Calculated properties

Compound & Space group & System & Functional & Remark & Result \\
\hline
monoclinic O₂Zr & - & vacancy-Cl pair (VZr–ClO), ground-state structure at each charge state q & DFT-HSE06 & not checked against measurements & P_min (q = -1, EF at VBM), lowest principal value of the elastic dipole tensor Pij (P > 0 for expansion) -2.3 eV; intermediate principal double-force moment of the defect (elastic dipole, positive = expansive), charge -1, Fermi level at the top of the valence band 4.0 eV; highest principal component of the elastic dipole tensor, P_max (charge state -1, Fermi level at the valence band maximum, positive for expansion of the host) 8.9 eV \\
w-AlN & - & substitutional Sc impurity at the Al site (ScAl), ground-state structure at each charge state q & DFT-r2SCAN & not checked against measurements & minimum principal component of the elastic dipole tensor for q = 0 (positive = expansive) 6.5 eV; median of the three elastic dipole tensor eigenvalues for the defect with charge 0 (positive when the crystal tends to expand) 10.8 eV; P1 in the 0 charge state (elastic dipole principal values ordered P1 ≥ P2 ≥ P3, positive for dilatation of the crystal) 10.8 eV \\
HfO2 & Pca21 & Mg on Hf's site next to N on O's site, in its lowest form at each charge & DFT-HSE06 & the supercell may bias an open shell's anisotropy; not checked against measurements & P_min (q = +2, EF at VBM), lowest principal value of the elastic dipole tensor Pij (P > 0 for expansion) -2.2 eV; intermediate principal double-force moment of the defect (elastic dipole, positive = expansive), charge +2, Fermi level at the top of the valence band 5.0 eV; highest principal component of the elastic dipole tensor, P_max (charge state +2, Fermi level at the valence band maximum, positive for expansion of the host) 12.8 eV \\
GaInO₄Zn & No. 10 & Sn-N pair (SnIn–NO), ordered-cation model, ground-state structure for each q & DFT-r2SCAN & not checked against measurements & minimum principal component of the elastic dipole tensor for q = 0 (positive = expansive) -1.4 eV; median of the three elastic dipole tensor eigenvalues for the defect with charge 0 (positive when the crystal tends to expand) -1.3 eV; P1 in the 0 charge state (elastic dipole principal values ordered P1 ≥ P2 ≥ P3, positive for dilatation of the crystal) 1.2 eV \\
4H-CSi & - & vacancy-N pair (VC–NC), ground-state structure at each charge state q & DD-r2SCAN & not checked against measurements & P_min (q = -1, EF at VBM), lowest principal value of the elastic dipole tensor Pij (P > 0 for expansion) -26.8 eV; intermediate principal double-force moment of the defect (elastic dipole, positive = expansive), charge -1, Fermi level at the top of the valence band 2.4 eV; highest principal component of the elastic dipole tensor, P_max (charge state -1, Fermi level at the valence band maximum, positive for expansion of the host) 17.8 eV \\
alpha-Al2O3 & R-3c & W on Al's site, in its lowest form at each charge & DD-r2SCAN & the supercell may bias an open shell's anisotropy; not checked against measurements & P_min (q = +1, EF at VBM), lowest principal value of the elastic dipole tensor Pij (P > 0 for expansion) 11.7 eV; intermediate principal double-force moment of the defect (elastic dipole, positive = expansive), charge +1, Fermi level at the top of the valence band 13.2 eV; highest principal component of the elastic dipole tensor, P_max (charge state +1, Fermi level at the valence band maximum, positive for expansion of the host) 20.1 eV \\
wurtzite GaN & No. 186 & Mo interstitial defect (Moᵢ), ground-state structure at each charge state q & DFT-HSE06 & not checked against measurements & P_min (q = +2, EF at VBM), lowest principal value of the elastic dipole tensor Pij (P > 0 for expansion) 16.0 eV; intermediate principal double-force moment of the defect (elastic dipole, positive = expansive), charge +2, Fermi level at the top of the valence band 21.9 eV; highest principal component of the elastic dipole tensor, P_max (charge state +2, Fermi level at the valence band maximum, positive for expansion of the host) 28.1 eV \\
β-N₄Si₃ & - & P-O pair (PSi–ON), ground-state structure at each charge state q & DFT-r2SCAN & the pair may not be bound; not checked against measurements & P_min (q = +2, EF at VBM), lowest principal value of the elastic dipole tensor Pij (P > 0 for expansion) -6.5 eV; intermediate principal double-force moment of the defect (elastic dipole, positive = expansive), charge +2, Fermi level at the top of the valence band -4.6 eV; highest principal component of the elastic dipole tensor, P_max (charge state +2, Fermi level at the valence band maximum, positive for expansion of the host) -2.9 eV \\
monoclinic Ga₂O₃ & - & vacancy-Li pair (VO–LiGa), ground-state structure at each charge state q & DFT-HSE06 & not checked against measurements & minimum principal component of the elastic dipole tensor for q = 0 (positive = expansive) -1.1 eV; median of the three elastic dipole tensor eigenvalues for the defect with charge 0 (positive when the crystal tends to expand) 3.3 eV; P1 in the 0 charge state (elastic dipole principal values ordered P1 ≥ P2 ≥ P3, positive for dilatation of the crystal) 4.5 eV \\
c-Si & - & O-N pair (Oᵢ–N_{Si}), ground-state structure at each charge state q & DD-r2SCAN & - & P_min (q = -1, EF at VBM), lowest principal value of the elastic dipole tensor Pij (P > 0 for expansion) -18.3 eV; intermediate principal double-force moment of the defect (elastic dipole, positive = expansive), charge -1, Fermi level at the top of the valence band -7.5 eV; highest principal component of the elastic dipole tensor, P_max (charge state -1, Fermi level at the valence band maximum, positive for expansion of the host) 7.4 eV \\
α-quartz SiO2 & P3221 & B on Si's site next to C on O's site, in its lowest form at each charge & DFT-HSE06 & the supercell may bias an open shell's anisotropy; not checked against measurements & P_min (q = -1, EF at VBM), lowest principal value of the elastic dipole tensor Pij (P > 0 for expansion) -2.5 eV; intermediate principal double-force moment of the defect (elastic dipole, positive = expansive), charge -1, Fermi level at the top of the valence band -1.6 eV; highest principal component of the elastic dipole tensor, P_max (charge state -1, Fermi level at the valence band maximum, positive for expansion of the host) 3.2 eV \\
Rh & Fm-3m & Au on Rh's site next to a vacancy of Rh, in the lowest form on its migration path & RPBE & the same calculation in PBEsol missed its lab check & minimum principal component of the elastic dipole tensor (positive = expansive) -2.4 eV; P2, elastic dipole tensor eigenvalue with P1 ≤ P2 ≤ P3 (positive for expansion) -1.4 eV; P1 (elastic dipole principal values ordered P1 ≥ P2 ≥ P3, positive for dilatation of the crystal) -0.8 eV \\
theta-CuAl2 & I4/mcm & Cr on Al's site & RPBE & not checked against measurements & minimum principal component of the elastic dipole tensor (positive = expansive) -2.8 eV; P2, elastic dipole tensor eigenvalue with P1 ≤ P2 ≤ P3 (positive for expansion) -1.0 eV; P1 (elastic dipole principal values ordered P1 ≥ P2 ≥ P3, positive for dilatation of the crystal) 0.6 eV \\
ordered Hf₀.₅Zr₀.₅O₂ & No. 7 & substitutional Cu impurity at the Hf site (CuHf), ordered phase of the alloy, minimum-energy defect configuration at each q & DFT-r2SCAN & the supercell may bias an open shell's anisotropy; not checked against measurements & P_min (q = -2, EF at VBM), lowest principal value of the elastic dipole tensor Pij (P > 0 for expansion) -3.1 eV; intermediate principal double-force moment of the defect (elastic dipole, positive = expansive), charge -2, Fermi level at the top of the valence band 0.0 eV; highest principal component of the elastic dipole tensor, P_max (charge state -2, Fermi level at the valence band maximum, positive for expansion of the host) 7.9 eV \\